N vacancy with added O near the interface of Si3N4 on the polar faces of GaN, 1.2 Å deep in a-Si3N4 on Ga-face GaN (0001), interface 1 | DFT-HSE06 (remark: one site in one model) | net spin moment, q = +1 0.00 μB | distance from the O atom to its nearest bonded neighbor, Si, in the +1 charge state 1.746 Å | intrinsic atomic orbital (IAO) partial charge of O in charge state +1 -0.81 e
clean InAs(110) slab, etch step *InCl + Cl2(g) → *InCl-Cl + Cl (on 1 As), where Cl is shared with In (Cl2 splitting its Cl-Cl bond; once the site has reacted with 1 Cl2), surface unit cell of 1.57 nm² | r2SCAN+rVV10 (remark: not checked against measurements; a barrierless path may exist; a higher saddle may lie on the way; a lower path may exist; the saddle covers only a later part of the step; the saddle covers only part of the step) | reverse reaction barrier 0.18 eV
W (space group Im-3m), random substitution of tungsten by zirconium, defect-to-lattice-site ratio 12.0:100 | LDA on PBEsol geometries | electronic density of states at the Fermi energy, N(EF) 0.42 states/(eV atom)
Be-substituted ZnO in the layered hexagonal phase, kept flat, with Be at 8.33% cation-site occupancy, epitaxially strained to the (0001) plane of the wurtzite phase at -2% biaxial strain, single Zn44Be4O48 SQS | HSE06 on r2SCAN+rVV10 geometries (remark: this method missed its lab check) | theoretical band gap Eg (counting any defect levels) 2.9 eV
the reaction MoF6* → MoF5* + F* on Si-terminated tetragonal MoSi2(112) precovered with 3.2 N(CH3)2 per nm², 1.24 nm² cell | r2SCAN+rVV10//rev-vdW-DF2 (remark: the same calculation in rev-vdW-DF2 missed its lab check on clean surfaces' barriers; the saddle is mainly another motion than the bond's breaking) | forward activation barrier from the adsorbed reactant 0.57 eV
alpha-Ga2O3 (space group R-3c), W on the Ga site, q = +3, n_def = 1 × 10²⁰ cm⁻³, no scattering by free carriers | HSE06 (partly with r2SCAN force constants) + T-matrix and Boltzmann transport (remark: the same calculation in r2SCAN missed its lab check on dopants that give free carriers) | mean inverse phonon lifetime at 1.5 THz from the defect mass difference alone 0.98 ns⁻¹ | mean inverse phonon lifetime at 2 THz from the defect mass difference alone 4.9 ns⁻¹ | mean inverse phonon lifetime at 3 THz from the defect mass difference alone 110 ns⁻¹ | mean inverse phonon lifetime at 4 THz from the defect mass difference alone 60 ns⁻¹ | mean inverse phonon lifetime at 6 THz from the defect mass difference alone 43 ns⁻¹ | mean inverse phonon lifetime at 8 THz from the defect mass difference alone 39 ns⁻¹
CdF2 (111) surface, reaction Cd(NMe2)2* → Cd vacancy + Cd(NMe2)2(g) at a top Cd atom (originally bonded to 7 F), surface unit cell of 1.50 nm² | HSE06-D3(BJ)//r2SCAN+rVV10 (remark: not checked against measurements; a state may be metastable) | desorption energy of the volatile etch product 3.51 eV
non-crystalline In–Ga–Zn oxide with [In]:[Ga]:[Zn] = 1:3:6, Zn atom (bonded to 3 O; to 4 O without the defect; 1.77 Å from the defect) at an O vacancy (charge 0; the missing O was bonded to 4 Zn; nearest metals Zn at 1.6 Å, Zn at 1.8 Å, Zn at 1.8 Å, Zn at 2.9 Å and Zn at 3.1 Å) | DFT-r2SCAN (remark: not checked against measurements; a learned potential made the glass; with the core hole its sign may differ) | Zn 1s binding energy shift without final-state effects, relative to the Zn average in the defect-free film 0.98 eV | initial-state contribution to the Zn 1s binding energy shift, referenced to the same atom with no defect present 0.67 eV